transition-state theory on PBEsol run on a single Zr adatom at an A step (with a square microfacet) of Pt(111) (remark: the same calculation in r2SCAN+rVV10 missed its lab check on barriers; the adatom is metastable, as it's lower once it enters or rearranges the surface) finished: edge-diffusion jump rate per path along the base of the step at 25 °C = 0.46 s⁻¹, edge-diffusion jump rate per path along the base of the step at 100 °C = 190 s⁻¹, edge-diffusion jump rate per path along the base of the step at 250 °C = 170000 s⁻¹, edge-diffusion jump rate per path along the base of the step at 400 °C = 7.6e+06 s⁻¹
ωB97X-D3(BJ) run on product complex of the gas-phase protolysis Cu(P(CH3)3)(acac) + HCl → Cu(P(CH3)3)Cl + Hacac, singlet; Hacac: acetylacetone (enol), acac: acetylacetonate finished: distance between the H and O atoms that become bonded in the reaction = 1.01 Å, hydrogen-oxygen bond order from Mayer analysis for the bond that the reaction forms = 0.84
DFT-r2SCAN run on interstitial O in amorphous In-Ga-Zn oxide (In:Ga:Zn = 2:1:2), at a site where it rests at charge 0 as a peroxide ion, with O bonded to Ga at 1.88 Å, In at 2.24 Å, and O bonded to In at 2.19 Å, In at 2.24 Å (remark: a learned potential made the glass; not checked against measurements, and a related check on crystals missed; a single hole may be bound too weakly; one site in one model; includes a lasting rearrangement of the glass; a lower form of another sort isn't counted) finished: Ec − ε(0/-1) = 0.46 eV, Ec − ε(-1/-2) = 0.96 eV, ε(0/-1) − Ev = 0.70 eV, ε(-1/-2) − Ev = 0.19 eV
r²SCAN+rVV10 run on MoSe2 [P63/mmc], cleavage on the (0001) plane, 2H polytype, cut between atomic planes 3.24 Å apart, with Se outermost on both sides (remark: not checked against measurements) finished: relaxed cleavage energy (sum over both faces, 1×1 cell) = 0.373 J m⁻², rigid decohesion energy (sum over both surfaces, no relaxation) = 0.373 J m⁻², ideal cleavage strength (rigid separation) = 1.70 GPa, displacement jump at peak traction = 0.67 Å
RPBE run on N diffusion along the coincidence interface of Ru(0001) with N-terminated wurtzite AlN(000-1), matched at 4:3 surface cells, rotated by 30°, AlN strained by 0.5% and 0.5% (remark: the same calculation in r2SCAN missed its lab check; an idealized interface) finished: activation energy for diffusion along [2-1-10] (including any defect formation energy) = 1.14 eV, activation energy for diffusion along [01-10] (including any defect formation energy) = 1.14 eV, minimum activation energy over directions, referenced to bulk diffusion = 0.27 eV, Qgb,min − Q_bulk + E_seg = -0.35 eV
rev-vdW-DF2 run on bilayer of GaSe-type Ga2SSe (Se-Ga-Ga-S from the bottom) on GaS midway between AbbA BaaB and AbbA CbbC stacking, sites lettered from the bottom, anions in capitals, strained to a common lattice (remark: not checked against measurements; sensitive to the choice of valence shells) finished: energy referenced to the AbbA BaaB stacking configuration = 12.65 meV per unit cell, interlayer gap Δz between the interfacial atomic planes = 3.303 Å
PW6B95-D3(BJ)//ωB97X-D3(BJ) run on pre-reaction complex of the gas-phase ligand exchange Rh(CH3)Cl2 + Al(CH3)3 → Rh(CH3)2Cl + Al(CH3)2Cl, triplet (remark: not checked against measurements) finished: ΔH(298 K) relative to separated reactants = -58.1 kJ/mol
RPBE//rev-vdW-DF2 run on SiOCH(CH3)2* dissociation into CH3CH(CH3)O* and Si* on the Si/Ti-terminated Ti5Si3(0001) surface (remark: not checked against measurements; the program warned about an electronic state) finished: ΔrE for separately adsorbed species = -0.91 eV
HSE06 on r²SCAN geometries run on In-Zn-O in the amorphous phase (In:Zn at. ratio 1:2), O atom (bonded to 2 In and 2 Zn; 3.20 Å from the defect) at interstitial H (charge +1; as a hydroxyl; nearest metals Zn at 2.3 Å, Zn at 2.4 Å, In at 2.5 Å, Zn at 2.5 Å and Zn at 2.6 Å) (remark: such values missed their lab check; a learned potential made the glass) finished: ¹⁷O QCC (C_Q) = -1.85 MHz
RPBE on r²SCAN geometries run on Ti substituted at the W position in non-crystalline W64B20N16, mean over sites (remark: not checked against measurements; a learned potential made the glass) finished: substitution energy relative to bulk Ti and bulk W = -1.09 eV
HSE06 on r²SCAN+rVV10 geometries run on (Y, Nb) co-doped monoclinic HfO2 (P21/c) with 6.25% Y and 6.25% Nb on the cation sites, clamped to the polar phase's (001) plane at -2% biaxial strain, in its own lowest orientation, one quasi-random Hf28Y2Nb2O64 cell (remark: not checked against measurements) finished: offset of the highest occupied level from that of the polar Pca2_1 film, aligned at the anions = -0.08 eV, ΔE_CBM vs polar Pca21 film (anion alignment) = -0.07 eV
DFT-HSE06 run on ordered Hf0.5Zr0.5O2 [Pc], lanthanum dopant on a hafnium site neighboring hydrogen in an interstitial position, polar orthorhombic phase, Hf and Zr in alternate (001) planes, charge -1, spin 1/2, about C1 symmetry, nucleus: H with 1 O at 1.02 Å, 1 Hf at 2.42 Å and 1 La at 2.46 Å, part of the defect, 2.63 Å from the atom with the most spin (remark: this charge is never the stable one) finished: eigenvalue of A(¹H) closest to zero = 2.13 MHz, ¹H hyperfine parameter A2 (principal values ordered by magnitude) = 4.74 MHz, ¹H HFC Azz (principal value of largest magnitude) = 61.6 MHz
r²SCAN+rVV10 run on Zn-doped wurtzite BeO with Zn on 33.3% of cation sites, stress-free, one quasi-random Be32Zn16O48 cell, uniform polarization reversal through the layered hexagonal structure finished: volume per cation site (TS) = 17.94 Å^3, axial ratio c/a at the transition state = 1.699, theoretical energy gap (at the transition state) = 3.40 eV
DFT-HSE06 run on HfSiO4 [I4_1/amd], ruthenium in an interstitial position, in the lowest form on its migration path (remark: not checked against measurements) finished: charge-state +2 relaxation volume, Fermi level pinned to the valence band edge = 9.5 Å^3, charge-state +2 relaxation volume, Fermi level pinned to the conduction band edge = 17.4 Å^3
DFT-HSE06 run on amorphous HfO2 on amorphous InGa3Zn2O8, O atom (bonded to 1 Ga at 1.81 Å and 2 Zn at 1.92 to 1.93 Å; 5.3 Å from the defect's centre; 0.3 Å into the amorphous InGa3Zn2O8 from the interface) at an O vacancy (charge 0; 1.1 Å into the amorphous HfO2 from the interface) in a stack (remark: one small model of the interface) finished: ground-state O partial charge from intrinsic atomic orbitals = -1.12 e
r²SCAN+rVV10 run on wurtzite Al0.67Sc0.33N(0001) thin-film capacitor with its top and bottom Pt(111) electrodes shorted together, 8 cation planes thick, ordered alloy with zigzag chains of the rarer cation, fcc Pt strained to fit the film, abrupt single-domain model, with Ta in place of the metal of the electrode's first plane at its top interface, polarized toward the top interface, planes counted from the interface that the polarization points away from (remark: not checked against measurements; an electrode reconstructed) finished: layer-averaged cation Bader charge (cation layer 1) = 2.23 e, layer-averaged cation Bader charge (cation layer 2) = 2.23 e, layer-averaged cation Bader charge (cation layer 3) = 2.23 e, layer-averaged cation Bader charge (cation layer 4) = 2.23 e, layer-averaged cation Bader charge (cation layer 5) = 2.23 e, layer-averaged cation Bader charge (cation layer 6) = 2.23 e
rev-vdW-DF2//r²SCAN+rVV10 run on 5-fold site on the GaF3(01-12) surface, ligand transfer F* + B(CH3)3 → CH3* + BF(CH3)2, which hands CH3 to a top Ga atom (originally bonded to 5 F), 2.01 nm² cell (remark: r2SCAN+rVV10 missed its lab check on barriers; a lower path may exist; a more strongly bound state lies off this path) finished: overall barrier including desorption (largest rise from any state to a later one) = 0.90 eV
DFT-r2SCAN run on In-Zn-O in the amorphous phase (In:Zn at. ratio 5:1), In atom (bonded to 6 O; 3.45 Å from the defect) at interstitial H (charge +1; as a hydroxyl; nearest metals In at 2.6 Å, In at 2.7 Å, In at 2.8 Å, In at 2.9 Å and In at 3.1 Å) (remark: not checked against measurements; a learned potential made the glass; without the cell's charged background, about 0.2 eV higher per unit of positive charge; with the core hole its sign may differ) finished: initial-state In 1s core-level shift (CLS) from the mean In binding energy in the defect-free film = -0.33 eV, defect-induced initial-state shift in the In 1s binding energy of the same atom = 0.07 eV
r²SCAN with HSE06 band edges run on ordered Mg0.25Zn0.75Se [P-43m], argon in an interstitial position, an ordered alloy, in the growth that favours it most, with chemical potentials relative to the elements of 0 eV for Ar (remark: a lower state may be missing; not checked against measurements) finished: ΔEf(q = +1) with the Fermi energy at the VBM = 2.91 eV, ΔEf(q = 0) with the Fermi energy at the VBM = 3.45 eV, ΔEf(q = -1) with the Fermi energy at the VBM = 6.59 eV, ΔEf(q = -2) with the Fermi energy at the VBM = 9.53 eV, formation energy (EF = Eg/2) = 3.45 eV
r²SCAN+rVV10 + harmonic transition-state theory on rescaled rev-vdW-DF2 geometries and vibrations run on outward N migration at the mixed Mo/Si termination of tetragonal MoSi2(110), the most weakly bound atom of an adsorbed layer of 9.3 N atoms/nm² (5 per cell), with the others left on the surface, from its most stable site up to 2.15 Å deep to that on the surface (remark: not checked against measurements; the layer reconstructs the surface, and other reconstructions may be lower; a whole plane shifted sideways, so it may depend on the slab's size) finished: log10 k (k in s⁻¹) at 200 °C = -10.3, log10 k (k in s⁻¹) at 300 °C = -6.2, log10 k (k in s⁻¹) at 400 °C = -3.4
r²SCAN on HSE06 geometries run on hexagonal La2O3 [P-3m1], hafnium dopant on a lanthanum site neighboring a strontium dopant on a lanthanum site, charge +1, spin 1/2, about C1 symmetry, nucleus: La with 7 O at 2.33 to 2.75 Å, 2.66 Å from the atom with the most spin (remark: a lower, rearranged state exists; the isotropic part lacks core polarization) finished: ¹³⁹La isotropic hyperfine coupling constant = 11.9 MHz, ¹³⁹La dipolar hyperfine term A_dip (A∥ = A_iso + 2A_dip) = 18.3 MHz
DD-PBE0 on HSE06 geometries run on zinc-blende GaAs [F-43m], Sn on Ga's site next to a vacancy of Ga, charge -1, spin 1/2, about C1 symmetry, nucleus: As with 4 Ga at 2.45 to 2.48 Å, 4.07 Å from the atom with the most spin, the higher in isotropic coupling's size of 2 such (remark: probably depends on the cell's size; sensitive to the k-mesh) finished: CQ(⁷⁵As) = 10.8 MHz, net spin within the atom's Voronoi cell = 0.046 electrons
optB86b-vdW run on a parallel bilayer of GaSe-type AlS in AbbA AbbA stacking, sites lettered from the bottom, anions in capitals (remark: not checked against measurements) finished: energy referenced to the AbbA BccB configuration = 60.59 meV per unit cell, interlayer gap Δz between the interfacial atomic planes = 3.722 Å
PBEsol on rescaled r²SCAN geometries run on Al3Ru2 [I4/mmm], freestanding 0.65-nm-thick (110)-oriented thin film, 3 atomic layers, 300 K, current along [1-1-1] (remark: not checked against measurements) finished: ballistic electrical conductance per unit transverse length = 4.75 G₀/nm, ballistic Landauer conductance per cross-sectional area G/A = 0.564 ×10¹⁵ S/m², conductance per unit cross section relative to bulk in the ballistic limit = 1.70, relative conductivity σ/σ_bulk (constant-τ approximation, same τ for both) = 1.55
B3LYP-D4/C-PCM run on first intermediate of H2O2-mediated aqueous oxidation of the Ge-Sn bond in GeF3-SnH3, a cluster representing GeSn, 3 further explicit waters, etchant at 1 mol/L, multistep oxidation; at this point: adduct finished: Ge–Sn distance to the leaving group = 2.650 Å, germanium–oxygen distance in the new bond = 2.212 Å, angle between the newly bound group and the leaving group at the reaction center = 90 degrees
DFT-r2SCAN run on Ga-Zn-O in the amorphous phase (Ga:Zn at. ratio 5:1), O atom (bonded to 3 Ga at 1.84 to 1.95 Å), defect-free, quenched sample 6 (remark: such values missed their lab check; a learned potential made the glass) finished: ¹⁷O QCC (C_Q) = 5.57 MHz, electric-field-gradient (EFG) asymmetry η = 0.38
r²SCAN+rVV10 run on wurtzite-phase Al0.67Sc0.33N (0001) layer between two grounded Ti-terminated TiN (111) contacts, 8 cation planes thick, ordered alloy with zigzag chains of the rarer cation, rock-salt TiN strained to fit the film, abrupt single-domain model, with Mo in place of the metal of the electrode's first plane at its top interface, polarized toward the top interface, at the interface that the polarization points away from (remark: not checked against measurements; the electrode is strained by up to 5.6%) finished: distance along the interface normal from the film's last cations to the 1st electrode layer = 2.46 Å, buckling Δz of the first electrode plane = 0.07 Å, net charge of the nearer electrode half by Bader partitioning, normalised to interface area = 5.75 e/nm², mean QTAIM charge of the outermost N atoms in the film = -2.18 e, furthest extent of the film's nitrogen beyond its last cation layer towards the electrode = 0.87 Å
r²SCAN on HSE06 geometries run on monoclinic ZrO2 [P21/c], Nb on Zr's site next to Sr on Zr's site, charge 0, spin 1/2, about C1 symmetry (remark: this charge is never the stable one) finished: integrated spin density summed over all Nb sites = 0.00 electrons, integrated spin density summed over all O sites = 1.01 electrons, integrated spin density summed over all Sr sites = 0.02 electrons, integrated spin density summed over all Zr sites = -0.03 electrons
HSE06//r²SCAN+rVV10 run on 1.9 I/nm² adsorbed on the initially bare 4H-SiC (11-20) surface, 1.07 nm² cell (remark: r2SCAN+rVV10 missed its lab check on level shifts) finished: shift of the vacuum level from the unmodified surface, relative to the potential deep in the slab = -0.12 eV
r²SCAN-D4/SMD//B3LYP-D4 run on aqueous cleavage of the Sn-O bond of Sn(OH)3-OZn(OH)(H2O)2 (a cluster model of an oxide of In, Ga, Zn or Sn, such as IGZO or ITO) by acid hydrolysis with H3O⁺, 3 further explicit waters, etchant at 1 mol/L, hydrolysis (remark: this method missed its lab check; the change with temperature is unreliable; the metal has fewer neighbors than in many solids, so may react far more easily than its film; the metal may hold too few waters; ωB97M-V's barriers on metals are below measured ones; forms with a further bridge, which can be much lower, were left out) finished: log10 of the Eyring rate constant per bond (s⁻¹) at 80 °C and 1 M etchant = 6.3, log10 of the Eyring rate constant per bond (s⁻¹) at 160 °C and 1 M etchant = 7.3
transition-state theory with Eckart tunneling on PW6B95-D3(BJ)//ωB97X-D3(BJ) run on reaction WO2Cl2 + (CH3)2NNH2 → WO2(CH3N(CH3)NH)Cl + HCl in the gas phase (remark: the same calculation in ωB97M-V missed its lab check on rates) finished: base-10 logarithm of the limiting high-pressure rate constant k∞ in cm³ molecule⁻¹ s⁻¹ at 100 °C = -17.4, base-10 logarithm of the limiting high-pressure rate constant k∞ in cm³ molecule⁻¹ s⁻¹ at 200 °C = -17.0, base-10 logarithm of the limiting high-pressure rate constant k∞ in cm³ molecule⁻¹ s⁻¹ at 300 °C = -16.7, base-10 logarithm of the limiting high-pressure rate constant k∞ in cm³ molecule⁻¹ s⁻¹ at 400 °C = -16.5
r²SCAN ΔSCF on r²SCAN+rVV10 geometries run on bare Rh(111) slab, Cr atom (in C4CrO4; bonded to 4 C, and to 3 Rh of the surface) of reacted Cr(CO)6 (split into C4CrO4 (on Rh) and 2 × CO (on Rh)), coverage 1.01 per nm² (remark: not checked against measurements; other products may be lower; less sure for a transition metal in a compound) finished: EB(Cr 2p3/2) + Φ(adsorbate-free surface) − EB(Cr 2p3/2 of Cr bonded to 6 C in gas-phase Cr(CO)6) = -2.65 eV, Cr 2p3/2 binding-energy shift excluding final-state relaxation, with the pre-adsorption surface work function added (reference: Cr bonded to 6 C in gas-phase Cr(CO)6) = 0.42 eV, final-state (FS) term of the Cr 2p3/2 CLS (ref. Cr bound to 6 C in Cr(CO)6 gas, adsorbate-free surface WF added) = -3.07 eV